Within TASK, carbon substituting for oxygen near the interface of amorphous Al₂O₃ on amorphous InGaZnO₄ (1.2 Å into the amorphous InGaZnO4 from interface 1) (remark: one site in one model; one charge is only metastable; the glass itself may hold the carrier; includes a wider rearrangement of the stack; the same calculation in HSE06 missed its lab check) is found to have a +4/+3 trap level above the valence band edge of amorphous InGaZnO₄ of 3.44 eV.
Within DFT-HSE06, an O vacancy with added 2 H near the interface of amorphous SiO2 on amorphous InGaZnO4 (model 2) (0.4 Å into the amorphous SiO2 from interface 1) (remark: one site in one model; the passivant doesn't stay bonded at the defect; includes a wider rearrangement of the stack; an unsure charge correction; its depth differs with its charge; this method missed its lab check) is found to have a +4/+2 trap level above the valence band edge of amorphous InGaZnO₄ of 1.77 eV.